Task: estimate the one-shot HSE06 on r2SCAN+rVV10 orbitals and geometries result for a free-standing (111) film of 5 cation layers cut from polar orthorhombic (Pca21) ZrO2 (polar axis c, with 6 H2O taken up on each face per 46 Å² cell) (remark: not checked against measurements; includes the effect of the field from its faces' net charge).
Answer: slab energy in excess of the bulk crystal and free H2O at 0 K, divided by the total area of both surfaces -0.442 J/m² and E − E_ref (ref.: bulk monoclinic P21/c with isolated H2O at 0 K) -63.8 meV per cation

Q: What does r2SCAN+rVV10 give for a t-HfO2 (100) slab in vacuum (P42/nmc, 8 cation layers) (+3% biaxially strained bare slab, indexed to a 3.6 × 3.6 × 5.2 Å cell) (remark: not checked against measurements; the film left that phase as it relaxed, and what it became depends on the search)?
A: The surface excess energy per unit area, averaged over both sides and referenced to the equally strained crystal is 1.637 J/m², the energy difference ΔE relative to the undeformed monoclinic (P21/c) bulk crystal is 678.3 meV per cation and the vacuum-level difference ΔE_vac between the two sides (absolute value) is 0.00 eV.

Q: What does one-shot HSE06 on r2SCAN+rVV10 orbitals and geometries give for a polar o-phase (Pca21) Hf0.5Zr0.5O2 (001) film with 6 layers of metal ions and vacuum on both sides (polar along c, alternating Hf/Zr cation planes, 26 Å² surface cell with 3 H2O added per face, faces named after the polarization direction as cut) (remark: not checked against measurements; the film left that phase as it relaxed, and what it became depends on the search)?
A: The slab energy in excess of the bulk crystal and free H2O at 0 K, divided by the total area of both surfaces is -0.147 J/m² and the E − E_ref (ref.: bulk monoclinic P21/c with isolated H2O at 0 K) is 26.3 meV per cation.